First-principles data

Compound; Space group; Case; Functional; Remark; Result
the gas-phase oxidative addition Ni(CO)3 + SiH2Cl2 → Ni(SiH2Cl)Cl(CO)3; -; -; CCSD(T)//ωB97X-D3(BJ); "the same calculation in ωB97M-V missed its lab check on activation energies; a large T1 diagnostic; its basis overbinds saddles with such heavy atoms, so the barrier is probably too low"; enthalpy of the singlet transition state relative to the separated reactants at 298 K 92.4 kJ mol⁻¹
NiAl; No. 221; Al vacancy; RPBE + transition-state theory with r²SCAN vibrations; "the same calculation in r2SCAN missed its lab check on diffusion in compounds; its lowest form is Ni vacancy plus Ni on Al's site"; log10(D_defect / cm² s⁻¹) at 300 °C -16.8
overlayer of PF3 on Si-terminated MnP-type RhSi(011) (axes b < a < c); -; supercell area of 1.58 nm²; RPBE//rev-vdW-DF2; not checked against measurements; "average E_ads at 0.6 adsorbates/nm², negative for exothermic adsorption -0.59 eV; average E_ads at 1.3 adsorbates/nm², negative for exothermic adsorption -0.59 eV; average E_ads at 1.9 adsorbates/nm², negative for exothermic adsorption -0.59 eV; average E_ads at 2.5 adsorbates/nm², negative for exothermic adsorption -0.59 eV; average E_ads at 3.2 adsorbates/nm², negative for exothermic adsorption -0.49 eV; average E_ads at 3.8 adsorbates/nm², negative for exothermic adsorption -0.41 eV"
short-circuited Nb(110)/ZrO2(001)/Nb(110) capacitor with a polar Pca2_1 film; -; 8-cation-plane slab, niobium in the bcc structure strained in plane to fit the ferroelectric, abrupt interfaces, no domain walls, polarization taken relative to the cubic CaF2-type phase; PBEsol on r²SCAN+rVV10 geometries; not checked against measurements; out-of-plane electric field in the film (negative when opposite to the polarization) -1.4 MV/cm
monoclinic HfO2; P21/c; interstitial Mn; HSE06 hybrid DFT; -; "closest manganese–oxygen distance, charge state +4 1.81 angstrom; closest manganese–oxygen distance, charge state +3 1.84 angstrom; closest manganese–oxygen distance, charge state +2 1.89 angstrom; closest manganese–oxygen distance, charge state +1 2.04 angstrom; closest manganese–oxygen distance, charge state 0 2.05 angstrom; closest manganese–oxygen distance, charge state -1 1.92 angstrom"
α-Al2O3; No. 167; substitutional Ge impurity at the Al site, charge 0, spin 1/2, about C3 symmetry, nucleus: O with 3 Al at 1.85 to 1.97 Å and 1 Ge at 2.12 Å, 2.12 Å from the atom with the most spin, mean of 3 alike; HSE06 hybrid DFT; this charge is never the stable one; "a_iso(¹⁷O) -54.0 MHz; A_dip(¹⁷O) (A∥ = A_iso + 2A_dip) -10.1 MHz; CQ(¹⁷O) 2.35 MHz; η_EFG 0.50; spin density integrated over the atom's Voronoi cell 0.061 electrons; s contribution to the site's PAW-sphere spin magnetisation 0.006 electrons"
BaGe3; P63/mmc; r2SCAN structure; HSE06 hybrid DFT; -; "(ρ₀λ)_a, constant mean free path 42.7 ×10⁻¹⁶ Ω m²; c-axis ρ₀λ figure of merit in the constant-mean-free-path approximation 8.20 ×10⁻¹⁶ Ω m²; resistivity-mean free path product ρλ in the constant-λ approximation (from the orientationally averaged conductivity) 17.8 ×10⁻¹⁶ Ω m²"
TiAl; No. 123; free-standing [001] nanowire (d = 0.45 nm), indices of the four-atom cell, 4 atoms per repeat, as Al2Ti2, 300 K, current along the wire; r2SCAN meta-GGA; "not checked against measurements; magnetic here, unlike the bulk, perhaps spuriously"; "ballistic Landauer conductance 1.50 G₀; ballistic conductance per unit area 0.736 ×10¹⁵ S/m²; bulk-normalized ballistic conductance per area 1.04; σ/σ_bulk (same constant τ) 1.19; percentage of ballistic conductance carried by majority-spin electrons 67 %"
RuAl (CsCl prototype) with Ru replaced by Mo at the Σ5 [001](310) STGB; -; number of solute atoms per unit GB area = 3.55 nm⁻²; r2SCAN meta-GGA; -; "shortest Mo-Ru contact 2.52 angstrom; shortest Mo-Al contact 2.60 angstrom; minimum Mo-Mo distance 2.98 angstrom; additional expansion perpendicular to the boundary plane vs. the clean boundary 0.13 angstrom"
gaseous GeH2(AsH3); -; name: (arsine)dihydridogermanium; binary-encounter-Bethe (BEB) theory on Hartree-Fock orbitals with an ωB97M-V threshold; not checked against measurements; "maximum of the total ionization cross section σ_ion(E) for electron collisions 10.2 Å²; electron energy at the ionization cross section maximum 54 eV"
bare CoSi2(111), ending in a Si-Co-Si trilayer; -; "surface Si atom (bonded to 3 Co, and to N and Si of the adsorbate; 0.2 Å above the adsorbate-free surface's top heavy atom) beside reacted SiH3(NiPr2) (split into C6H16NSi (on Co and Si) and H (on Co and Si)), coverage 0.91 per nm²"; r²SCAN on r²SCAN+rVV10 geometries; other products may be lower; "ground-state partial charge on Si from Bader analysis 0.76 e; QTAIM charge of Si in the presence of the core hole, including the hole's charge -0.07 e"
the reaction CHCHCHCHC* → CHCHCHC* + CH* on Al/Rh-terminated RhAl(110); -; -; optB88-vdW//rev-vdW-DF2; not checked against measurements; ΔEr (each adsorbed species calculated separately) 0.64 eV
amorphous In-Zn oxide (In:Zn = 1:3); -; "O atom (bonded to 3 In and 1 Zn; 3.77 Å from the defect) at an O vacancy holding one H (charge -1; as H on metal; the missing O was bonded to 3 In and 1 Zn; nearest metals In at 1.7 Å, Zn at 2.0 Å, Zn at 2.2 Å, Zn at 2.7 Å and Zn at 3.0 Å)"; r2SCAN meta-GGA; "not checked against measurements; a learned potential made the glass; it may ionize in a larger cell; metals trap two of the electrons, and in HSE06 such forms are almost never as stable as charge +1; without the cell's charged background, about 0.2 eV higher per unit of positive charge; with the core hole its sign may differ"; "initial-state O 1s binding energy relative to the average for oxygen in the defect-free film 0.12 eV; initial-state O 1s core-level binding energy shift relative to the same atom in the defect-free structure 0.15 eV"
Cu; Fm-3m; in tension along [111], other stresses relaxed; DFT (PBEsol); "the same calculation in r2SCAN missed its lab check; in r2SCAN an instability sets in before the peak"; ideal tensile strength (ITS, first local maximum in true stress) 25.5 GPa
Sc2AlSi2; No. 127; r²SCAN geometry; DFT (PBEsol); -; "ballistic conductance per unit area across the (001) plane 0.365 ×10¹⁵ S/m²; ballistic conductance per unit area across the (100) plane 0.338 ×10¹⁵ S/m²; ballistic conductance per unit area across the (110) plane 0.317 ×10¹⁵ S/m²; ballistic conductance per unit area across the (101) plane 0.348 ×10¹⁵ S/m²; ballistic conductance per unit area across the (111) plane 0.344 ×10¹⁵ S/m²"
Si; No. 227; N substituting for Si at an intrinsic stacking fault (ISF) on (111), in the q = +1 charge state; r²SCAN (VASP); -; "Q_Bader(N), site nearest the fault plane -2.1 e; d_min(N–Si) at the site closest to the fault plane 2.018 angstrom; N off-site displacement (site nearest the fault plane) 0.02 angstrom; Bader charge of N far from the fault -2.1 e; d_min(N–Si) far from the fault 2.024 angstrom; off-center displacement of N far from the fault 0.00 angstrom"
clean Pt(111); -; one impact of a neutral 14.3 eV Xe atom, θi = 45° from the normal, impact parameters b1 = 0.88 Å and b2 = 1.29 Å (both top-layer Pt), Ts = 0 K, depth = 0 at the topmost host atom, negative above; r²SCAN molecular dynamics; one trajectory, not a mean; "nearest-neighbor distance of the projectile at t = 1.3 fs 4.42 angstrom; nearest-neighbor distance of the projectile at t = 16.5 fs 3.87 angstrom; nearest-neighbor distance of the projectile at t = 30.6 fs 3.41 angstrom; nearest-neighbor distance of the projectile at t = 44.8 fs 3.01 angstrom; nearest-neighbor distance of the projectile at t = 59.1 fs 2.73 angstrom; nearest-neighbor distance of the projectile at t = 73.9 fs 2.20 angstrom"
magnesium-doped wurtzite ZnO (41.7% of cation sites); -; stress-free, single Zn28Mg20O48 special quasirandom structure, collective polarization reversal through the hexagonal-BN-like intermediate; r²SCAN+rVV10; "this method missed its lab check; real films switch at far lower fields"; "homogeneous-switching coercive field from the path's steepest slope, forward 10.7 MV/cm; intrinsic coercive field from the maximum slope of the switching path, backward 10.7 MV/cm"
Cu3Au-type Al3Zr(111) with one adsorbed carbon atom per surface cell; -; simulation cell covering 116 Å² of surface; r²SCAN + Boltzmann transport; "this method missed its lab check on pure metals; a wider cell would probably scatter more"; "degree of diffuse electron scattering, 1 - p (0 when purely specular) 0.619; thickness-normalised excess resistivity Δρ·d for one surface of a thick film 10.86 μΩ cm nm; effective diffuse-scattering area per defect 14.7 Å²; increase in ρt over the clean surface, normalized to 1 defect per nm² 2.58 μΩ cm nm"
gas-phase reaction Al(CH3CH2CH2CH2)(CH3)2 → Al(CH3CH2CH2CH2)(CH3) + CH3; -; -; r²SCAN+rVV10//PBE0-D3(BJ); not checked against measurements; reaction enthalpy at 298 K 321.1 kJ mol⁻¹
amorphous Si3N4, surface groups: 4.3 NH2/nm² + 4.3 NH/nm²; -; "MoO2Cl2 adsorbed on a full inhibitor layer of 1,2,4-triazole (bound by triazole + NH2* → C2H2N3* + NH3; 3.4 per nm²), surface cell area 1.16 nm²"; transition-state theory on HSE06-D3(BJ)//r²SCAN+rVV10; "not checked against measurements; one patch of a glass that a learned potential made; the slab has a lower form; with estimated vibrations"; "Arrhenius activation energy of molecular desorption at 400 °C 1.32 eV; decadic logarithm of the molecular desorption rate constant in s⁻¹ at 250 °C 5.0; decadic logarithm of the molecular desorption rate constant in s⁻¹ at 400 °C 7.9; decadic logarithm of the molecular desorption rate constant in s⁻¹ at 550 °C 9.6"
InGaZnO4 (R3m) with Hf on 25% of the Ga sites (3.1×10²¹ cm⁻³); -; crystal with Ga and Zn in separate layers, periodic array of neutral dopants, at the undoped r2SCAN lattice, no spin-orbit coupling; TASK on r²SCAN geometries; "the same calculation in HSE06 missed its lab check; the Fermi level is uncertain"; "Fermi energy EF above the valence-band maximum (VBM) 4.637 eV; increase in the optical gap ΔEg,opt 1.975 eV"
O(2×2)/Ru(0001) surface with hcp-site O at 1/4 ML coverage; -; Ti atom (bonded to 4 I, and to O and 2 Ru of the surface) of intact adsorbed TiI4, 0.99 nm⁻² coverage; r²SCAN on r²SCAN+rVV10 geometries; "partly dissociated, with a bond stretched by over 18%; at best metastable, as a reacted form is lower; a bond of the surface opens"; "ground-state partial charge on Ti from Bader analysis 1.69 e; QTAIM charge of Ti in the presence of the core hole, including the hole's charge 1.31 e; number of electrons gained by the adsorbate on core-hole formation from Bader analysis, which overestimates the charge transfer 1.21"
a-InGaZnO4 (low density, 4.75 g/cc); -; "Zn atom (with a share of the trapped electrons; neighbours O at 1.95, 2.04 and 2.04 Å; nearest metal Ga at 2.55 Å; 1.67 Å from the defect) at an O vacancy (charge 0; the missing O was bonded to 1 Ga and 2 Zn; nearest metals Ga at 1.5 Å, Zn at 1.7 Å, Zn at 2.8 Å, In at 3.1 Å and Ga at 3.6 Å)"; LAK on r²SCAN geometries; "such values missed their lab check; a learned potential made the glass; the sign means little, as η is near 1"; "⁶⁷Zn quadrupole coupling constant (C_Q) -19.7 MHz; quadrupolar asymmetry 0.92"
Al2Ti; No. 65; random substitution of aluminum by titanium, 9% of Al sites, equivalent to 6.2 per 100 total lattice sites, no thermal vibrations, isotropic average; r²SCAN + Kubo-Greenwood on PBEsol geometries; "not checked against measurements; run without spin, though such a defect may be magnetic"; "ρ_res 131 μΩ·cm; residual resistivity per unit defect concentration 21 μΩ cm per % of sites"
gaseous GaBr3(OMe2); -; name: tribromo(dimethyl ether)gallium; ωB97M-V//ωB97X-D3(BJ); -; "Br 4p AO contribution to the excess-electron MO (fragmented anion) 40 %; Ga 4s AO contribution to the excess-electron MO (fragmented anion) 34 %; Ga 4p AO contribution to the excess-electron MO (fragmented anion) 21 %; portion of the attached electron's MO in the fragmented anion not spanned by the occupied free-atom shells 5 %; √⟨r²⟩ for the orbital holding the added electron in the fragmented anion 2.2 angstrom"
reaction 3/2 [RhCl(CO)2]2(g) + 11/6 Si3H8(g) → Rh3Si4(s) + 3/2 SiCl2(g) + 6 CO(g) + 22/3 H2(g); -; -; rev-vdW-DF2; this method missed its lab check, putting depositions too far uphill; "ΔE_elec of reaction -1.45 eV; free energy of reaction, ΔGr, at 200 °C and a partial pressure of 1 bar for each gas -8.72 eV; free energy of reaction, ΔGr, at 300 °C and a partial pressure of 1 bar for each gas -10.08 eV; free energy of reaction, ΔGr, at 400 °C and a partial pressure of 1 bar for each gas -11.44 eV"
GaN:In (33.3 cat%), layered hexagonal structure with the layers fixed flat; -; on a wurtzite-phase (0001) template at +2% epitaxial strain, single quasirandom Ga32In16N48 supercell; HSE06 on r²SCAN+rVV10 geometries; this method missed its lab check; calculated E_gap (counting any defect levels) 2.17 eV
Pd2As; No. 189; r²SCAN geometry; PBEsol + Boltzmann transport with a constant relaxation time; the same calculation in r2SCAN missed its lab check on Hall coefficients for a constant mean free path; "ordinary RH at 295 K (H ∥ a, low-field limit, negative if electron-like) 0.258 ×10⁻¹⁰ m³/C; weak-field ordinary Hall constant at 295 K for a c-axis field (positive if hole-like) 1.11 ×10⁻¹⁰ m³/C; ordinary Hall effect (OHE) coefficient averaged over orientations at 295 K (weak field, negative for electrons) 0.543 ×10⁻¹⁰ m³/C"
one tin atom on an unsupported InSe monolayer with one selenium vacancy on the upper side; -; adsorbed from above; r²SCAN+rVV10; this method missed its lab check; height relative to the layer mid-plane (negative below) 3.56 angstrom
gaseous SiHF; -; name: fluorosilylene; r²SCAN-D4//ωB97X-D3(BJ); not checked against measurements; "EA_v 0.87 eV; vertical photodetachment energy of the anion 1.04 eV"
monoclinic ZrO2; P21/c; S on O's site, on the O site with 3 Zr neighbours at a mean 2.09 Å, net spin 1 μB at charge +1 and 0 μB at charge 0; r2SCAN meta-GGA; "it has rearranged away from the named sites; one charge is never the lowest (negative U); this method missed its lab check"; "(+/0) thermodynamic transition level above the valence band edge 0.93 eV; (+/0) thermodynamic transition level below the conduction band edge 3.22 eV"